cubic indium oxide, gold atom occupying an indium lattice site (AuIn), charge +1, spin 1/2, on the In site with 6 O at a mean 2.18 Å, about Ci symmetry, nucleus: O with 3 In at 2.13 to 2.20 Å and 1 Au at 2.27 Å, 2.27 Å from the atom with the most spin, mean of 2 alike by HSE06 (remark: this charge is never the stable one) → p-orbital spin population in the atom's PAW sphere 0.210 electrons
amorphous Ga-Zn oxide (Ga:Zn = 1:2), O atom (bonded to 1 Ga and 3 Zn; to 1 Ga and 2 Zn without the defect; 2.70 Å from the defect) at interstitial H (charge -1; as a hydroxyl; nearest metals Zn at 2.2 Å, Zn at 2.4 Å, Zn at 2.4 Å, Zn at 2.5 Å and Zn at 2.6 Å) by LAK on r2SCAN geometries (remark: such values missed their lab check; a learned potential made the glass; metals trap two of the electrons, and in HSE06 such forms are almost never as stable as charge +1; includes a lasting rearrangement of the glass) → C_Q(¹⁷O) -2.93 MHz
reaction Ir(CH2CHCHCH2)(Cp)* → Ir(CH2CHCHCH2)* + (Cp)* on Ir(111) precovered with 5.6 NH per nm², cell cross-section 1.61 nm^2 by optB88-vdW//rev-vdW-DF2 (remark: the same calculation in rev-vdW-DF2 missed its lab check on clean surfaces' barriers; the layer has a lower arrangement that the search missed; counts from the reactant's rearranged layer; the top may be too high, as its layer is in a higher form than the reactant's; the search may have missed a lower arrangement of the layer; DFT didn't follow the whole path) → ETS − E(gas-phase reactant) 1.22 eV
amorphous ternary oxide containing gallium and zinc in a mole ratio of 5 to 1, O atom (bonded to 2 Ga and 1 Zn; 3.65 Å from the defect) at interstitial H (charge -1; as H on metal; nearest metals Ga at 1.6 Å, Ga at 2.3 Å, Ga at 2.6 Å, Ga at 3.0 Å and Ga at 3.2 Å) by LAK on r2SCAN geometries (remark: such values missed their lab check; a learned potential made the glass; usually not the lowest form at this charge) → C_Q(¹⁷O) -5.28 MHz
a shorted capacitor of tetragonal (P4mm) KNbO3 (001) between Ag(001) electrodes, 17 cation planes thick, ending in NbO2, fcc Ag strained to fit the film, started as one domain, polarity named as it started by PBEsol with a finer k-mesh on r2SCAN+rVV10 geometries (remark: the same calculation in HSE06 missed its lab check; the film split into two opposed domains, so its polarization and field are only means; sensitive to the k-mesh; carriers spilled into the film in r2SCAN+rVV10, so barriers and fields reflect a pinned band edge, not the interface; rough, as the potential in the film isn't linear) → electron Schottky barrier height with polarization pointing away from the interface -0.41 eV, electron Schottky barrier height with polarization pointing toward the interface -0.43 eV, Φp (P pointing away from the interface) 1.93 eV, hole barrier Φh at the interface with positive bound polarization charge 1.94 eV
CO adsorbed on Ru(0001) precovered with 11.8 F per nm², 1.02 nm² cell by rev-vdW-DF2 (remark: this method missed its lab check on clean surfaces) → energy of adsorption (negative = exothermic) -1.46 eV, weakening of adsorption relative to the clean surface (positive if weaker) 0.57 eV
IGZO (InGaZnO₄) (No. 10), tungsten atom occupying an indium lattice site (WIn), Ga and Zn ordered in rows, charge +2, spin 1/2, on the In site with 6 O at a mean 2.19 Å, about Ci symmetry, nucleus: W with 6 O at 1.92 to 2.04 Å, part of the defect and with the most spin by PBEsol on HSE06 geometries (remark: sensitive to the k-mesh) → atomic spin population (Voronoi partitioning) 0.648 electrons
amorphous In-Ga oxide (In:Ga = 2:1), O atom (bonded to 2 In and 2 Ga; 3.95 Å from the defect) at an O vacancy (charge 0; the missing O was bonded to 3 In; nearest metals In at 1.7 Å, In at 2.0 Å, In at 2.2 Å, In at 3.2 Å and In at 3.3 Å) by r²SCAN (remark: such values missed their lab check; a learned potential made the glass; the sign means little, as η is near 1) → C_Q(¹⁷O) 2.56 MHz, EFG asymmetry parameter η 0.90
dissociation of adsorbed N₂H₄ into adsorbed NH₂NH and H on N(CH₃)₂-precovered Mo(321) (3.6 N(CH₃)₂ per nm²), cell cross-section 1.11 nm^2 by RPBE//rev-vdW-DF2 (remark: any barrier to entering the layer is left out) → ETS − E(gas-phase reactant) 0.61 eV
regular C-C bond with added H in interface model 4 of SiO₂ on the polar faces of 4H-SiC, 1.1 Å from the SiO₂/4H-SiC(0001) Si-face interface (interface 1), on the 4H-SiC side by HSE06 (remark: one site in one model; this method missed its lab check) → C-13 isotropic hyperfine constant (A_iso) on the maximum-spin atom, charge state 0 97.9 MHz
bare (0001)-oriented slab of hexagonal La₂O₃, Ru atom (bonded to 4 O, and to O of the surface) of intact adsorbed RuO4, at a coverage of 0.83/nm² by r2SCAN on r2SCAN+rVV10 geometries (remark: a little less sure, as it converged slowly) → Bader charge of Ru with the core hole (hole charge included) 1.68 e, ΔN_Bader of the adsorbate (core-hole state minus ground state, overestimates charge transfer) 0.78
WZ Ga₀.₆₇Sc₀.₃₃N(0001) between Zr-terminated ZrB₂(0001) plates with no voltage across them, film 8 cation planes thick, ordered alloy with zigzag chains of the rarer cation, AlB₂-type ZrB₂ electrodes strained to fit it, single polarization domain by r2SCAN+rVV10 (remark: not checked against measurements; an interface reacted; carriers spilled into the film in r2SCAN+rVV10, so barriers and fields reflect a pinned band edge, not the interface) → zero-field OOP polarization of the mid-film geometry (layered-hexagonal ref.) 122.3 μC/cm², D (mid-film) 128.5 μC/cm²
disilicon dinitride oxide (Si₂N₂O) (No. 36), germanium atom occupying a silicon lattice site (GeSi), charge -2, atom: O with 1 Si at 1.60 Å and 1 Ge at 1.83 Å, 1.8 Å from the defect by HSE06 ΔSCF on r2SCAN geometries (remark: such values missed their lab check; metastable, as the same atoms form a lower defect) → ΔBE(O 1s) vs. defect-free bulk -2.96 eV
H-terminated Ge(100)-(2×1) (one H per dimer atom), etch step (*Ge)2(*GeH)Ge• + CH3F(g) → (*Ge)2(*GeH)GeF + CH3(g) (the dangling bond taking F from CH3F), supercell cross-section 1.28 nm² by transition-state theory on r2SCAN+rVV10 (remark: this method missed its lab check on barriers; semilocal DFT tends to lower or remove radicals' barriers) → base-10 logarithm of the reaction rate in s⁻¹ per unoccupied site, starting from the gaseous reactant at 1 Torr and 25 °C -9.3, base-10 logarithm of the reaction rate in s⁻¹ per unoccupied site, starting from the gaseous reactant at 1 Torr and 250 °C -3.5, base-10 logarithm of the reaction rate in s⁻¹ per unoccupied site, starting from the gaseous reactant at 1 Torr and 600 °C -0.1, decadic logarithm of the barrier-crossing rate constant in s⁻¹ from the adsorbed state at 25 °C -3.4, decadic logarithm of the barrier-crossing rate constant in s⁻¹ from the adsorbed state at 250 °C 3.6
a shorted capacitor of polar (Pca21) HfO2 (001) between Ti-ended TiN(111) electrodes, 10 cation planes thick, rock-salt TiN strained to fit the film, abrupt single-domain model, polarization counted from cubic fluorite, planes counted from the interface that the polarization points away from by r2SCAN+rVV10 (remark: not checked against measurements) → out-of-plane polar cation–anion displacement δz in cation plane 2 0.28 Å, out-of-plane polar cation–anion displacement δz in cation plane 3 0.29 Å, out-of-plane polar cation–anion displacement δz in cation plane 4 0.29 Å, out-of-plane polar cation–anion displacement δz in cation plane 5 0.29 Å, out-of-plane polar cation–anion displacement δz in cation plane 6 0.29 Å, out-of-plane polar cation–anion displacement δz in cation plane 7 0.29 Å
monoclinic hafnium oxide (No. 14), rhodium atom occupying a hafnium lattice site (RhHf), charge -2, spin 1/2, about C1 symmetry, nucleus: Rh with 5 O at 2.02 to 2.20 Å, part of the defect and with the most spin by r2SCAN on HSE06 geometries (remark: transition-metal guests' couplings missed their lab check; the orbital term is left out, and may be large) → isotropic hyperfine constant a_iso of rhodium-103 55.9 MHz, anisotropic ¹⁰³Rh hyperfine constant b (A∥ = a + 2b) -22.5 MHz
gaseous Hf(SH), name: (sulfanyl)hafnium by binary-encounter-Bethe (BEB) theory on Hartree-Fock orbitals with an ωB97M-V threshold (remark: not checked against measurements; its ionization threshold is unsure) → kiz (Maxwellian, Te = 2 eV) 2e-15 m³/s, kiz (Maxwellian, Te = 3 eV) 9e-15 m³/s
Si(110), with one H on each top Si atom, etch step (*Si)(*SiH)2SiI + HI(g) → (*SiH)2SiI2 + *SiH (HI breaking the Si-Si back bond), 1.25 nm² cell by RPBE//r2SCAN+rVV10 (remark: r2SCAN+rVV10 missed its lab check on barriers) → activation energy Ea with respect to the adsorbed reactant state 2.60 eV, transition-state energy relative to the separated reactants 2.68 eV, reverse barrier 2.55 eV, overall forward barrier (maximum energy rise between any two states in reaction order) 2.68 eV
clean MgO(100) surface, one impact of a neutral 25 eV Ar atom, perpendicular impact 0.1 Å from the topmost atom (O), trajectory 0.09 Å from O at the top and 0.10 Å from Mg at −2.1 Å relative to the top, substrate T = 0 K, depth referenced to the highest host atom, negative values above it by r2SCAN molecular dynamics (remark: the total energy wasn't well conserved; one trajectory, not a mean) → lattice kinetic energy of the slab at time 59.8 fs 8.16 eV, lattice kinetic energy of the slab at time 81.1 fs 8.99 eV, lattice kinetic energy of the slab at time 98.6 fs 9.33 eV, lattice kinetic energy of the slab at time 116.4 fs 11.28 eV, lattice kinetic energy of the slab at time 131.4 fs 10.86 eV, lattice kinetic energy of the slab at time 146.4 fs 9.72 eV
In-Ga-Zn oxide (amorphous, 1:2:1 metal atomic ratio), Ga atom (bonded to 4 O; 2.46 Å from the defect) at interstitial H (charge -1; as a hydroxyl; nearest metals Ga at 2.5 Å, In at 2.7 Å, In at 3.0 Å, Ga at 3.1 Å and Zn at 3.1 Å) by r²SCAN (remark: such values missed their lab check; a learned potential made the glass; it may ionize in a larger cell; metals trap two of the electrons, and in HSE06 such forms are almost never as stable as charge +1) → ⁷¹Ga quadrupole coupling constant (C_Q) 13.5 MHz, EFG asymmetry parameter η 0.52
perovskite-type SrZrO₃ with 1 Mg on the Zr sublattice and 1 vacancy on the O sublattice per 8 formula units, minimum-energy configuration among those examined, symmetry P1, at zero applied stress by r2SCAN+rVV10 (remark: not checked against measurements) → maximum atomic displacement of O relative to its ideal position 0.51 Å
Pb-substituted perovskite SrTiO₃ (4 Pb on Sr sites per 8 formula units), single SQS cell, stress σ = 0, SG P42mc, pseudocubic setting with a ≤ b ≤ c by PBEsol (remark: the same calculation in r2SCAN+rVV10 missed its lab check; the cell is polar, so this may be a frozen ferroelectric's response; omits the quantum motion that keeps real SrTiO3 non-polar) → soft TO mode frequency for E ∥ a 78 cm-1, soft phonon frequency for polarization along b 78 cm-1, polar soft-mode frequency ωSM along c 113 cm-1, soft-mode fraction of the ionic dielectric constant along a 0.22, fraction of the b-axis ionic permittivity due to the soft mode 0.22, relative contribution of the soft mode to the lattice dielectric constant along c 0.10
4L GaS (AbbA BccB CaaC AccA stacking), stacking order: bottom → top, anions: uppercase by rev-vdW-DF2 with spin-orbit coupling (remark: not checked against measurements) → atom-averaged electrostatic potential of layer 2 minus that of layer 1 (counting from the bottom) -9.1 mV, atom-averaged electrostatic potential of layer 3 minus that of layer 2 (counting from the bottom) -16.2 mV, atom-averaged electrostatic potential of layer 4 minus that of layer 3 (counting from the bottom) -6.9 mV
amorphous ternary oxide containing indium and zinc in a mole ratio of 1 to 3, Zn atom (bonded to 4 O; 3.66 Å from the defect) at an O vacancy holding one H (charge -1; as H on metal; the missing O was bonded to 1 In and 3 Zn; nearest metals Zn at 1.5 Å, Zn at 1.9 Å, In at 2.2 Å, Zn at 2.7 Å and Zn at 2.9 Å) by HSE06 on r2SCAN geometries (remark: such values missed their lab check; a learned potential made the glass; it may ionize in a larger cell; metals trap two of the electrons, and in HSE06 such forms are almost never as stable as charge +1) → ⁶⁷Zn quadrupole coupling constant (C_Q) 23.5 MHz
amorphous ternary oxide containing indium and zinc in a mole ratio of 5 to 1, O atom (bonded to 2 In and 1 Zn; 1.56 Å from the defect) at interstitial H (charge -1; as a hydroxyl; nearest metals Zn at 2.3 Å, Zn at 2.6 Å, In at 2.7 Å, In at 2.7 Å and In at 3.0 Å) by LAK on r2SCAN geometries (remark: such values missed their lab check; a learned potential made the glass; it may ionize in a larger cell; metals trap two of the electrons, and in HSE06 such forms are almost never as stable as charge +1; includes a lasting rearrangement of the glass; the sign means little, as η is near 1) → C_Q(¹⁷O) 3.16 MHz
hydroxylated α-Al₂O₃(0001) surface with 15.3 bridging OH groups per nm², C atom (in a molecule with no bond to the surface; bonded to 2 H, C and S) of intact adsorbed HexSH, at a coverage of 0.73/nm² by HSE06 ΔSCF on r2SCAN+rVV10 geometries (remark: its lab check passed, but had no case like this) → C 1s core-level binding energy (CLBE, from the surface's pre-adsorption vacuum level, aligned to one measured peak) 290.06 eV
monoclinic zirconia (No. 14), carbon-titanium pair (CO–TiZr), charge +1, spin 1/2, on the O site with 3 Zr at a mean 2.09 Å, about C1 symmetry, nucleus: Zr with 7 O at 2.03 to 2.38 Å, 3.16 Å from the atom with the most spin by DD-PBE0 on HSE06 geometries (remark: this charge is never the stable one) → atomic spin population (Voronoi partitioning) 0.019 electrons
reaction Co(iPr-amd)2* → Co(CH3CH(CH2)NC(CH3)NCH(CH3)CH3)(iPr-amd)* + H* on Co/Si-terminated CoSi(100) precovered with 2.6 CH3 per nm², 1.56 nm² cell, iPr-amd: N,N'-diisopropylacetamidinate by harmonic transition-state theory on r2SCAN+rVV10//rev-vdW-DF2 (remark: the same calculation in rev-vdW-DF2 missed its lab check on clean surfaces' barriers; the energy of spin polarization is rev-vdW-DF2's; the slab's lower magnetic state isn't used; may be too fast, as any rise to the separated fragments isn't counted; may be bound too weakly, as this method favours another spin) → decadic logarithm of the reactive sticking coefficient at 300 °C in the absence of blocking by the layer 0.0
amorphous ternary oxide containing indium and zinc in a mole ratio of 1 to 2, Zn atom (bonded to 3 O; to 4 O without the defect; 2.71 Å from the defect) at an O vacancy (charge 0; the missing O was bonded to 1 In and 3 Zn; nearest metals Zn at 1.7 Å, In at 2.4 Å, Zn at 2.4 Å, Zn at 2.7 Å and Zn at 3.0 Å) by r²SCAN (remark: not checked against measurements; a learned potential made the glass; with the core hole its sign may differ) → Zn 1s binding energy shift without final-state effects, relative to the Zn average in the defect-free film 0.73 eV, initial-state ΔBE(Zn 1s) vs. the same atom without the defect 0.62 eV
cubic boron nitride, antimony interstitial (Sbᵢ), ground-state configuration along the migration path by PBEsol (remark: a rival form or path lies close; not checked against measurements) → lowest of the three principal elastic dipole components, charge -1, Fermi level pinned to the VBM (positive = lattice dilation) 46.8 eV, middle eigenvalue of the elastic dipole tensor, charge state -1, EF at the valence band maximum (positive for lattice expansion) 65.6 eV, elastic dipole tensor, max. principal value (q = -1, EF at VBM, > 0 for expansion) 96.5 eV
zinc blende Al0.75Sc0.25N with Mg on 8.33% of the cation sites and Ti on 8.33% of the cation sites, stress-free, one quasi-random Al28Sc12Ti4Mg4N48 cell by r2SCAN+rVV10 (remark: not checked against measurements) → unit-cell parameter a 4.536 Å
GaN in the NaCl (B1) structure containing 8.33% zinc and 8.33% germanium on the metal sites, σ = 0, single SQS configuration, Ga₄₀Zn₄Ge₄N₄₈ by r2SCAN+rVV10 (remark: the same calculation in HSE06 missed its lab check) → computed bandgap energy (counting any defect levels) 0.83 eV